First-principles data

ZrTiAs(100) surface (I4/mmm, No. 139), 3.7 Å thick film; HISS; theoretical energy band gap 0.00 eV
KFeF3 (Pm-3m), Ba substituting for K, 1 in 8; r2SCAN (remark: doubtful: the cells may be in different spin or electronic states, so their differences needn't come from the stated change); substitution energy -2.48 eV
HfTi<sub>3</sub>C<sub>2</sub> (P6<sub>3</sub>/mmc, No. 194), neutral interstitial nitrogen atom, 48-atom cell, chemical potentials of the pure elements; PBEsol; defect formation energy -3.89 eV
Cd<sub>3</sub>ZnS<sub>4</sub> (R3m, No. 160), lithium-for-zinc substitution, 1 in every 4 substituted; r2SCAN; theoretical width of the largest electronic gap close to E<sub>F</sub> 1.799 eV; theoretical HOMO-LUMO gap 0.000 eV
UCu<sub>2</sub>Ge<sub>2</sub>(100) surface (I4/mmm, No. 139), 4.0 Å thick film; HSE06; magnetization M 0.63 Bohr magnetons per atom
PrAlH<sub>6</sub>(11-20) surface (R-3m, No. 166), 6.3 Å thick film; PBEsol; surface formation energy 0.57 J/m^2
orthorhombic platinum monogermanide(110) surface, 4.7 Å thick film; HSE06; near-Fermi-level density of states (DOS, window half-width ≈ 0.2 eV) 0.297 states/eV per atom
MnFe<sub>4</sub>Co<sub>3</sub> (R-3m, No. 166), neutral manganese vacancy defect, calculated in a cell of 32 atoms; r2SCAN; average outward displacement of the defect's nearest neighbors -0.078 angstrom; maximum change in position of a host atom 0.161 angstrom
Na5WNO4 (Cmc21), P substituting for N, 1 in 4; PBEsol; theoretical width of the largest electronic gap close to E<sub>F</sub> 2.569 eV; theoretical HOMO-LUMO gap 2.569 eV
LaIr<sub>2</sub>Al<sub>3</sub> (Cmcm, No. 63), neutral iridium antisite on the aluminum site (9-fold site), 24-atom cell, chemical potentials of the pure elements; r2SCAN; defect formation energy 1.05 eV
Mg<sub>2</sub>Pt<sub>9</sub>Ni (P4/mmm, No. 123), lithium-for-magnesium substitution, 1 in every 8 substituted; PBEsol; near-Fermi-level density of states (DOS, window half-width ≈ 0.4 eV) 0.953 states/eV per atom; spin polarisation near the Fermi level -0.56 %; max. atomic spin moment m<sub>s</sub> 0.372 Bohr magnetons
Pb<sub>10</sub>S<sub>9</sub>Se (C2/m, No. 12), neutral sulfur vacancy defect (site 1 of 5), 40-atom cell, chemical potentials of the pure elements; PET-OMAD-S (machine-learned potential); defect formation energy 2.04 eV
AgCdAlTe3 (Cm), (010) surface, 4.4 Å film; HISS+SOC (remark: doubtful: it includes the strain energy of another functional's geometry); surface formation energy 0.23 J/m^2
InAl<sub>2</sub>P<sub>2</sub>Sb (I-4m2, No. 119); LAK; harmonic average of the effective mass of holes over crystal directions 0.270 m_0
AgF2H (R-3m), neutral H vacancy, 32-atom cell; PBEsol; net magnetic moment of the simulation cell (spin only) 0.999 Bohr magnetons; max. atomic spin moment m<sub>s</sub> 0.116 Bohr magnetons
CsCr5S8 (C2/m), Cl substituting for S (site 1 of 4), 1 in 16; PBEsol (remark: not the ground state; doubtful: the moment doesn't fit the electron count, so bands are partly filled on this k-mesh); net magnetic moment of the simulation cell (spin only) 29.23 Bohr magnetons; max. atomic spin moment m<sub>s</sub> 2.719 Bohr magnetons
CrTiCN (P4mm, No. 99); PBEsol+DMFT; maximum PM-phase persistent d-shell moment 2.288 Bohr magnetons; max. d-shell μ<sub>inst</sub> 2.719 Bohr magnetons
Co<sub>4</sub>Pd(11-20) surface (R-3m, No. 166), 8.9 Å thick film; r2SCAN; vacuum work function 4.47 eV
HfIrIn (P-62m, No. 189), neutral hafnium vacancy defect, calculated in a cell of 27 atoms; r2SCAN; near-Fermi-level density of states (DOS, window half-width ≈ 0.4 eV) 0.522 states/eV per atom
In<sub>2</sub>AlAs<sub>3</sub>(110) surface (C222<sub>1</sub>, No. 20), 16.9 Å thick film; r2SCAN (remark: doubtful: it includes the strain energy of another functional's geometry); surface formation energy 0.95 J/m^2
LaRh4In6 (I-42m), (100) surface, 10.3 Å film; PBEsol; surface formation energy 1.48 J/m^2
In<sub>5</sub>AlP<sub>4</sub>As<sub>2</sub> (Pm, No. 6), mercury-for-aluminum substitution, 1 in every 4 substituted; PBEsol; substitution energy 1.81 eV
cubic barium fluoride(110) surface, 6.5 Å thick film; LDA (VWN) (remark: doubtful: it includes the strain energy of another functional's geometry); surface formation energy 0.56 J/m^2 [experiment: BaF2 (Fm-3m): surface energy = 0.28 J/m² (experimental)]
LaAuGaAl<sub>2</sub>(100) surface (Imm2, No. 44), 6.5 Å thick film; r2SCAN+SOC; vacuum work function 3.91 eV